Simulation summary

La4GeAs2Se in P2/m, no. 10 / HSE06 hybrid DFT / theoretical band gap: 0.00 eV
PtOs2La6Br3 in C2/m, no. 12 / r²SCAN+rVV10 / formation energy: -1.16 eV per atom
PrTaO4 in P21/c / r2SCAN meta-GGA / hydrostatic bulk modulus: 146 GPa
AlPd6Sr2P in R-3m, no. 166 / r2SCAN meta-GGA / electrons per atom (filled shells, Pd 4d): 9.4 / band centre from the Fermi level (filled shells, Pd 4d): -2.79 eV / electrons per atom (filled shells, Al 3p): 2.3 / band centre from the Fermi level (filled shells, Al 3p): -2.55 eV / electrons per atom (filled shells, P 3p): 3.8 / band centre from the Fermi level (filled shells, P 3p): -4.16 eV
Dy2PmCs3Te6 in C2/m, no. 12 / r²SCAN+rVV10 shifted to the HSE06 gap (remark: 4f levels left out) / theoretical onset above band gap: 0.86 eV / onset of direct absorption at 10 per μm: 2.83 eV / direct absorption at 589 nm: 0.00 per μm / efficiency of an ideal solar cell 0.5 μm thick by direct absorption: 5.4 %
Ba6P2I3Br in C2/m, no. 12 / r²SCAN+rVV10 / formation energy: -1.74 eV per atom
Cu3Sr2 in Cmcm, no. 63 / r2SCAN meta-GGA / absorption of a small sphere in water (400 to 700 nm): 30 μm²/μm³ / absorption of a small sphere in water (700 to 1350 nm): 7.8 μm²/μm³
Sc2GaAl3 in Pmm2 / r2SCAN meta-GGA (remark: metallic, and in good metals electrons carry most of the heat) / electronic thermal conductivity by Wiedemann Franz at 300 K (PBEsol): 43 W/(m K) / bulk over shear modulus: 1.25 / longitudinal sound speed: 7.11 km/s / transverse sound speed: 4.42 km/s / mean sound speed: 4.87 km/s / Debye temperature: 554 K / minimum lattice thermal conductivity: 1.3 W/(m K)
Cu5AgF12 in P-1, no. 2 / r²SCAN+U / mean Bader basin volume (Ag): 15.1 Å³ / mean Bader basin volume (Cu): 9.3 Å³ / mean Bader basin volume (F): 12.8 Å³
Cu2LiF6 in P42/mnm, no. 136 / r2SCAN meta-GGA / bulk modulus: 87 GPa
Sc2Pd2In in P4/mbm / r2SCAN meta-GGA / width of hyperbolic range: 0.00 eV / mean interband ε2 from 800 to 2500 nm: 45
Al5Mg3Sr4 in P63/mmc, no. 194 / r2SCAN meta-GGA / width of hyperbolic range: 0.00 eV / mean interband ε2 from 800 to 2500 nm: 44
Ta4Ti2Ba7O21 in R-3m, no. 166 / r2SCAN meta-GGA / electrons per atom (filled shells, Ba 5p): 5.9 / band centre from the valence band top (filled shells, Ba 5p): -10.20 eV / electrons per atom (filled shells, Ti 3d): 2.0 / band centre from the valence band top (filled shells, Ti 3d): -2.85 eV / electrons per atom (filled shells, Ta 5d): 2.5 / band centre from the valence band top (filled shells, Ta 5d): -3.20 eV
Sn2CrF6 in P-1, no. 2 / r²SCAN+U+rVV10 / mean Bader charge (Cr): 1.60 e / mean Bader charge (Sn): 1.58 e / mean Bader charge (F): -0.80 e
LaRh5SbP2 in P4/mmm / r2SCAN meta-GGA / electrons per atom (filled shells, La 5d): 1.9 / band centre from the Fermi level (filled shells, La 5d): -3.02 eV / electrons per atom (filled shells, La 4f): 0.3 / band centre from the Fermi level (filled shells, La 4f): -2.13 eV / electrons per atom (filled shells, Rh 4d): 8.3 / band centre from the Fermi level (filled shells, Rh 4d): -2.99 eV
Zr8C5N3 in R-3m, no. 166 / r2SCAN meta-GGA / wavelength (dip in reflectance): 620 nm / reflectance (dip in reflectance): 21 %